Relaxed structures from a DFT study of W on Si's site at the C core of the 90° Shockley partial in SiC (F-43m)

They can include metastable forms and reference structures, such as a clean host or a free molecule. Learned potentials proposed many of the starting structures, and made any amorphous part.

The defect in the dipole's cell (C288Si287W, charge -2), relaxed in r2SCAN:
576
Lattice="15.0888 -15.1411 0.0158 16.9147 15.1411 -0.0209 0 0 12.3218" pbc="T T T"
C 15.712 -12.925 0.018
Si 17.458 -12.286 0.019
C 12.064 -10.402 0.015
C 17.394 -10.4 0.012
Si 13.841 -9.772 0.015
C 8.447 -7.868 0.017
C 13.826 -7.877 0.011
Si 15.609 -7.251 0.01
Si 10.245 -7.232 0.008
C 15.643 -5.362 0.009
C 20.9 -5.413 0.004
Si 22.665 -4.829 0.015
Si 6.6 -4.694 0.014
Si 12.09 -4.71 0.006
Si 17.431 -4.731 0.007
C 22.678 -2.988 0.007
C 27.825 -2.88 0.014
C 6.524 -2.802 0.011
C 12.192 -2.82 0.005
C 17.535 -2.846 0.005
Si 24.43 -2.459 0.045
Si 2.874 -2.195 0.017
Si 14.032 -2.195 0.008
C 2.621 -0.307 0.04
C 14.288 -0.313 0.009
Si 0.814 0.323 0.015
Si 16.093 0.323 0.002
Si 27.52 0.287 0.016
Si 6.052 0.36 0.023
C 16.278 2.213 0.003
C 27.277 2.194 0.003
C 11.071 2.345 -0.004
Si 18.088 2.838 0.003
Si 23.562 2.779 0.019
Si 29.048 2.837 0
Si 12.825 2.898 0.003
C 18.156 4.734 0.003
C 23.559 4.705 0.004
C 12.868 4.763 0.005
Si 25.364 5.345 0.004
Si 14.63 5.381 0.003
Si 19.957 5.35 0.005
C 9.339 7.236 -0.006
C 14.635 7.26 0.004
C 19.968 7.254 0.002
Si 11.107 7.844 0.005
Si 16.4 7.892 0.001
Si 21.758 7.888 0.005
C 11.085 9.697 0.013
C 16.362 9.779 -0.002
C 21.731 9.792 -0.002
Si 12.815 10.382 0.004
Si 18.126 10.412 -0.004
C 18.031 12.301 -0.008
Si 14.455 12.928 -0.01
C 24.485 -0.682 0.069
Si 10.91 0.501 0.143
Si 8.813 0.505 1.171
C 20.032 -10.369 1.534
C 21.775 -7.886 1.539
Si 18.261 -7.249 1.547
C 18.287 -5.372 1.547
Si 20.063 -4.752 1.547
Si 9.367 -4.658 1.512
C 20.143 -2.877 1.545
C 9.408 -2.73 1.453
Si 16.7 -2.201 1.546
Si 11.336 -2.15 1.53
C 22.172 -0.385 1.539
C 26.783 -0.36 1.549
C 16.935 -0.316 1.533
Si 18.784 0.3 1.515
Si 30.182 0.315 1.535
C 3.263 2.229 1.541
C 13.647 2.22 1.543
C 18.97 2.196 1.532
C 8.449 2.318 1.47
Si 20.815 2.789 1.537
Si 4.983 2.904 1.522
Si 10.201 2.946 1.528
Si 15.428 2.851 1.543
C 15.496 4.74 1.542
C 20.856 4.707 1.538
C 26.283 4.719 1.542
C 10.221 4.793 1.539
Si 6.698 5.401 1.511
Si 11.992 5.381 1.542
Si 17.279 5.368 1.541
C 11.99 7.241 1.548
C 17.291 7.262 1.54
C 22.671 7.256 1.545
Si 13.746 7.883 1.542
Si 19.072 7.891 1.54
C 13.71 9.76 1.542
C 19.041 9.789 1.538
Si 15.458 10.406 1.537
Si 20.82 10.431 1.538
C 15.368 12.29 1.529
Si 17.106 12.935 1.53
C 16.901 14.826 1.528
C 13.058 -12.926 1.559
Si 14.816 -12.293 1.56
C 14.743 -10.401 1.555
Si 11.152 -9.775 1.557
Si 16.508 -9.769 1.553
C 11.143 -7.864 1.551
C 16.491 -7.884 1.55
Si 23.546 -7.292 1.55
Si 7.547 -7.227 1.56
Si 12.937 -7.241 1.553
C 23.539 -5.447 1.555
C 7.55 -5.292 1.55
C 12.969 -5.343 1.552
Si 25.302 -4.847 1.58
Si 14.774 -4.723 1.551
C 25.273 -3.011 1.606
C 3.825 -2.812 1.561
C 14.877 -2.834 1.552
Si 21.924 -2.26 1.557
Si 26.945 -2.223 1.566
Si 5.61 -2.144 1.573
C 5.339 -0.256 1.619
C 11.752 -0.298 1.593
Si 3.483 0.344 1.572
Si 13.497 0.328 1.563
C 24.484 2.253 1.578
Si 26.331 2.791 1.554
Si 22.663 5.326 1.556
W 24.359 0.198 1.685
C 9.09 -0.277 2.897
Si 8.599 -2.103 3.026
Si 27.548 0.293 3.049
Si 7.579 2.947 3.019
C 7.582 4.8 3.045
C 15.72 -12.923 3.101
Si 17.467 -12.284 3.101
C 12.068 -10.402 3.097
C 17.399 -10.4 3.093
Si 13.843 -9.772 3.095
Si 19.152 -9.757 3.085
C 8.446 -7.874 3.098
C 13.829 -7.878 3.092
C 19.134 -7.886 3.086
Si 15.61 -7.25 3.09
Si 20.898 -7.266 3.082
Si 10.239 -7.223 3.087
C 15.644 -5.363 3.089
C 20.904 -5.411 3.087
C 10.256 -5.296 3.075
Si 22.669 -4.821 3.094
Si 12.08 -4.7 3.09
Si 17.431 -4.73 3.088
Si 6.651 -4.637 3.096
C 22.687 -2.99 3.1
C 27.848 -2.887 3.095
C 12.16 -2.803 3.1
C 17.531 -2.849 3.086
C 6.645 -2.668 3.096
Si 2.867 -2.197 3.095
Si 14.021 -2.189 3.093
Si 19.332 -2.215 3.088
C 2.631 -0.306 3.096
C 14.288 -0.307 3.113
C 19.55 -0.341 3.071
C 29.387 -0.322 3.085
Si 0.829 0.324 3.085
Si 10.863 0.346 3.094
Si 16.1 0.322 3.087
Si 21.42 0.251 3.089
C 11.015 2.236 3.062
C 16.285 2.213 3.079
C 21.68 2.165 3.095
C 27.284 2.197 3.088
C 5.824 2.351 3.074
Si 23.549 2.745 3.144
Si 18.095 2.835 3.073
Si 29.053 2.839 3.08
Si 12.792 2.854 3.077
C 12.848 4.734 3.081
C 18.162 4.735 3.077
C 23.562 4.686 3.114
Si 25.363 5.336 3.086
Si 9.345 5.4 3.074
Si 14.621 5.366 3.08
Si 19.964 5.354 3.077
C 9.341 7.25 3.08
C 14.629 7.249 3.08
C 19.978 7.266 3.077
Si 11.109 7.851 3.091
Si 16.396 7.886 3.079
Si 21.773 7.903 3.082
C 11.092 9.702 3.105
C 16.359 9.774 3.077
C 21.762 9.831 3.077
Si 12.824 10.38 3.085
Si 18.122 10.409 3.076
C 18.027 12.298 3.072
Si 14.472 12.931 3.073
Si 24.426 -2.433 3.176
Si 6.015 0.501 3.222
C 24.398 -0.646 3.386
Si 8.107 0.51 4.255
C 13.058 -12.929 4.646
Si 14.818 -12.294 4.643
C 14.743 -10.403 4.637
C 20.032 -10.364 4.635
Si 11.15 -9.78 4.635
Si 16.508 -9.769 4.634
C 11.139 -7.87 4.627
C 16.491 -7.885 4.631
C 21.779 -7.882 4.622
Si 23.548 -7.281 4.634
Si 7.543 -7.231 4.637
Si 12.934 -7.246 4.629
Si 18.26 -7.249 4.626
C 12.967 -5.35 4.626
C 18.285 -5.375 4.628
C 23.547 -5.432 4.639
C 7.548 -5.298 4.636
Si 20.06 -4.751 4.627
Si 9.362 -4.662 4.626
Si 14.771 -4.728 4.627
C 20.135 -2.891 4.631
C 3.808 -2.831 4.629
C 14.875 -2.841 4.627
C 9.399 -2.733 4.623
Si 21.917 -2.253 4.634
Si 26.976 -2.259 4.633
Si 16.69 -2.203 4.622
Si 5.575 -2.145 4.634
C 22.097 -0.448 4.614
C 26.816 -0.367 4.6
C 16.915 -0.318 4.623
Si 13.433 0.339 4.649
Si 18.728 0.304 4.608
Si 30.205 0.315 4.619
C 3.257 2.23 4.631
C 13.636 2.22 4.621
C 18.947 2.202 4.617
C 8.439 2.319 4.553
Si 15.425 2.846 4.617
Si 20.781 2.812 4.616
Si 26.343 2.795 4.635
Si 4.98 2.91 4.626
Si 10.196 2.9 4.6
C 15.494 4.736 4.619
C 20.841 4.723 4.622
C 26.279 4.71 4.626
C 10.218 4.764 4.608
Si 22.651 5.334 4.635
Si 6.701 5.402 4.596
Si 11.987 5.369 4.622
Si 17.278 5.364 4.617
C 11.989 7.233 4.628
C 17.29 7.257 4.618
C 22.665 7.26 4.625
Si 13.748 7.873 4.622
Si 19.071 7.886 4.618
C 13.716 9.746 4.621
C 19.037 9.781 4.615
Si 15.462 10.4 4.619
Si 20.814 10.421 4.616
C 15.377 12.286 4.615
Si 17.116 12.934 4.616
C 16.929 14.828 4.617
Si 25.31 -4.838 4.672
C 25.301 -3.003 4.712
Si 11.292 -2.154 4.655
C 5.166 -0.282 4.689
C 11.569 -0.27 4.697
Si 3.422 0.335 4.656
C 24.551 2.107 4.696
Si 24.989 0.207 4.877
C 7.826 -0.284 5.965
Si 8.318 -2.138 6.098
Si 21.37 0.262 6.085
Si 27.579 0.266 6.123
Si 7.59 2.933 6.106
C 7.581 4.787 6.13
Si 9.347 5.384 6.147
C 15.719 -12.924 6.186
Si 17.463 -12.283 6.183
C 12.057 -10.411 6.178
C 17.399 -10.396 6.175
Si 13.837 -9.776 6.177
Si 19.15 -9.741 6.167
C 8.439 -7.882 6.178
C 13.822 -7.881 6.172
C 19.137 -7.87 6.167
Si 15.606 -7.252 6.171
Si 20.907 -7.252 6.162
Si 10.237 -7.242 6.167
C 15.637 -5.365 6.17
C 20.924 -5.386 6.167
C 10.267 -5.328 6.155
Si 22.697 -4.785 6.176
Si 6.599 -4.695 6.175
Si 12.085 -4.715 6.166
Si 17.425 -4.732 6.166
C 22.749 -2.915 6.183
C 27.854 -2.918 6.173
C 6.524 -2.803 6.172
C 12.187 -2.824 6.165
C 17.517 -2.848 6.167
Si 2.877 -2.195 6.181
Si 14.025 -2.198 6.166
Si 19.313 -2.214 6.156
C 2.631 -0.308 6.209
C 14.28 -0.316 6.168
C 19.517 -0.332 6.158
C 29.385 -0.335 6.163
Si 0.831 0.324 6.189
Si 16.08 0.322 6.157
Si 6.053 0.361 6.184
C 16.274 2.212 6.161
C 21.65 2.168 6.152
C 27.274 2.163 6.179
C 5.876 2.255 6.15
C 11.072 2.343 6.155
Si 23.52 2.727 6.189
Si 18.081 2.838 6.156
Si 29.046 2.832 6.167
Si 12.827 2.895 6.161
C 18.153 4.734 6.161
C 23.545 4.671 6.172
C 12.87 4.76 6.162
Si 25.346 5.324 6.162
Si 14.632 5.378 6.162
Si 19.952 5.353 6.162
C 9.343 7.235 6.153
C 14.637 7.256 6.163
C 19.966 7.255 6.162
Si 11.109 7.843 6.172
Si 16.402 7.888 6.16
Si 21.755 7.886 6.163
C 11.09 9.697 6.194
C 16.364 9.775 6.16
C 21.73 9.791 6.158
Si 12.829 10.357 6.163
Si 18.128 10.409 6.158
C 18.035 12.298 6.158
Si 14.475 12.911 6.157
Si 24.514 -2.341 6.285
Si 10.912 0.498 6.302
C 25.031 -0.524 6.706
Si 8.814 0.503 7.33
C 26.572 -0.497 7.497
C 9.406 -2.732 7.614
C 22.091 -0.384 7.637
C 8.449 2.316 7.63
C 13.059 -12.932 7.722
Si 14.817 -12.294 7.723
C 14.74 -10.404 7.716
C 20.033 -10.369 7.695
Si 11.126 -9.806 7.717
Si 16.506 -9.77 7.714
C 11.126 -7.886 7.711
C 16.489 -7.885 7.71
C 21.775 -7.888 7.698
Si 12.926 -7.254 7.713
Si 23.547 -7.3 7.706
Si 7.542 -7.232 7.719
Si 18.259 -7.25 7.707
C 23.541 -5.46 7.71
C 12.959 -5.353 7.712
C 18.284 -5.372 7.706
C 7.547 -5.296 7.711
Si 20.06 -4.753 7.704
Si 9.364 -4.661 7.673
Si 14.765 -4.729 7.711
C 20.13 -2.875 7.698
C 3.827 -2.813 7.724
C 14.863 -2.838 7.714
Si 21.903 -2.272 7.697
Si 26.956 -2.33 7.709
Si 11.334 -2.152 7.692
Si 16.679 -2.203 7.706
Si 5.611 -2.145 7.735
C 16.887 -0.316 7.709
Si 3.489 0.344 7.738
Si 13.495 0.326 7.725
Si 18.702 0.311 7.689
Si 30.181 0.313 7.701
C 3.266 2.229 7.704
C 13.646 2.217 7.704
C 18.941 2.203 7.702
Si 26.259 2.718 7.707
Si 15.426 2.849 7.705
Si 20.779 2.809 7.697
Si 4.986 2.904 7.684
Si 10.202 2.943 7.687
C 15.495 4.738 7.704
C 20.839 4.717 7.705
C 26.239 4.665 7.7
C 10.222 4.789 7.698
Si 22.651 5.322 7.713
Si 6.699 5.399 7.67
Si 11.994 5.373 7.702
Si 17.278 5.367 7.703
C 11.994 7.231 7.708
C 17.29 7.26 7.703
C 22.665 7.252 7.704
Si 13.749 7.873 7.705
Si 19.072 7.89 7.702
C 13.715 9.749 7.708
C 19.041 9.788 7.701
Si 15.462 10.397 7.702
Si 20.821 10.431 7.699
C 15.374 12.281 7.698
Si 17.11 12.931 7.697
C 16.899 14.823 7.7
Si 25.292 -4.854 7.762
C 25.264 -3.018 7.827
C 5.343 -0.257 7.783
C 11.75 -0.301 7.754
C 24.365 2.097 7.774
Si 23.857 0.216 7.919
C 9.089 -0.277 9.058
Si 19.15 -9.762 9.246
C 19.129 -7.892 9.246
Si 15.605 -7.255 9.25
Si 20.892 -7.278 9.241
Si 10.234 -7.231 9.248
C 15.639 -5.367 9.248
C 20.895 -5.426 9.243
C 10.253 -5.301 9.236
Si 22.662 -4.858 9.24
Si 17.425 -4.734 9.246
C 22.66 -3.038 9.226
C 17.52 -2.849 9.244
Si 19.312 -2.224 9.238
Si 8.599 -2.104 9.187
C 19.518 -0.336 9.229
C 29.277 -0.334 9.195
Si 0.827 0.324 9.249
Si 21.32 0.256 9.183
Si 27.392 0.262 9.156
C 11.015 2.235 9.224
C 16.277 2.214 9.248
C 27.242 2.164 9.226
C 5.825 2.349 9.235
Si 18.083 2.841 9.245
Si 29.031 2.818 9.23
Si 7.58 2.944 9.179
Si 12.792 2.851 9.239
C 12.849 4.73 9.243
C 18.157 4.739 9.244
C 7.581 4.795 9.204
Si 25.348 5.327 9.244
Si 9.345 5.393 9.233
Si 14.621 5.364 9.244
Si 19.957 5.359 9.245
C 9.34 7.24 9.238
C 14.629 7.247 9.246
C 19.976 7.268 9.242
Si 11.111 7.833 9.249
Si 16.397 7.884 9.243
Si 21.771 7.905 9.242
C 16.36 9.772 9.242
C 21.762 9.831 9.237
Si 18.123 10.407 9.24
C 18.027 12.296 9.236
Si 14.456 12.919 9.228
C 15.72 -12.925 9.261
Si 17.467 -12.286 9.262
C 12.05 -10.42 9.254
C 17.396 -10.403 9.253
Si 13.832 -9.782 9.254
C 8.44 -7.881 9.257
C 13.821 -7.886 9.251
Si 12.077 -4.704 9.252
Si 6.651 -4.637 9.257
C 27.837 -2.897 9.265
C 12.157 -2.806 9.263
C 6.646 -2.669 9.258
Si 2.867 -2.198 9.258
Si 14.016 -2.191 9.259
C 2.63 -0.307 9.259
C 14.277 -0.309 9.284
Si 10.862 0.345 9.257
Si 16.083 0.325 9.264
C 21.647 2.154 9.253
Si 23.521 2.754 9.305
C 23.542 4.684 9.271
C 11.095 9.675 9.262
Si 12.821 10.363 9.251
Si 24.345 -2.368 9.353
Si 6.018 0.5 9.384
C 23.834 -0.531 9.691
Si 8.107 0.509 10.417
C 22.304 -0.523 10.538
C 8.44 2.318 10.715
C 13.043 -12.933 10.791
Si 14.809 -12.3 10.797
C 14.737 -10.408 10.795
C 20.029 -10.369 10.795
Si 11.15 -9.779 10.796
Si 16.503 -9.774 10.793
C 11.14 -7.869 10.788
C 16.486 -7.888 10.79
C 21.773 -7.892 10.781
Si 18.255 -7.256 10.786
Si 23.543 -7.296 10.792
Si 7.544 -7.229 10.798
Si 12.934 -7.246 10.791
C 23.533 -5.452 10.794
C 12.969 -5.35 10.787
C 18.278 -5.38 10.785
C 7.548 -5.297 10.796
Si 25.296 -4.859 10.804
Si 20.052 -4.772 10.782
Si 9.363 -4.661 10.788
Si 14.773 -4.728 10.79
C 25.265 -3.026 10.817
C 20.12 -2.9 10.775
C 3.808 -2.831 10.791
C 14.879 -2.841 10.79
C 9.399 -2.733 10.785
Si 21.897 -2.348 10.755
Si 26.929 -2.262 10.798
Si 11.291 -2.153 10.818
Si 16.695 -2.203 10.789
Si 5.575 -2.145 10.795
C 26.71 -0.364 10.752
C 5.166 -0.283 10.849
C 16.928 -0.318 10.792
Si 3.422 0.334 10.816
Si 13.428 0.34 10.818
Si 18.741 0.31 10.781
Si 30.144 0.312 10.758
C 24.549 2.146 10.837
C 3.256 2.228 10.791
C 13.633 2.221 10.787
C 18.949 2.204 10.785
Si 15.423 2.848 10.785
Si 20.783 2.81 10.787
Si 26.338 2.809 10.793
Si 4.979 2.907 10.787
Si 10.196 2.899 10.762
C 15.493 4.738 10.785
C 20.843 4.72 10.786
C 26.28 4.718 10.78
C 10.217 4.763 10.77
Si 22.649 5.347 10.795
Si 6.698 5.394 10.756
Si 11.987 5.365 10.784
Si 17.277 5.366 10.784
C 11.99 7.226 10.789
C 17.289 7.258 10.783
C 22.664 7.266 10.784
Si 13.745 7.875 10.787
Si 19.071 7.887 10.783
C 13.711 9.753 10.789
C 19.037 9.782 10.779
Si 15.458 10.403 10.78
Si 20.815 10.421 10.777
C 15.365 12.291 10.773
Si 17.105 12.935 10.772
C 16.891 14.827 10.759
C 11.566 -0.269 10.862
Si 24.909 0.248 10.909
C 7.826 -0.284 12.127
Si 19.145 -9.748 12.327
C 19.128 -7.881 12.327
Si 20.895 -7.27 12.323
C 10.272 -5.32 12.315
Si 19.341 -2.22 12.319
Si 8.319 -2.137 12.259
C 19.638 -0.344 12.27
C 29.353 -0.324 12.307
Si 21.561 0.243 12.255
C 21.711 2.157 12.297
C 5.875 2.255 12.311
Si 7.589 2.933 12.267
C 7.579 4.786 12.291
Si 9.345 5.385 12.309
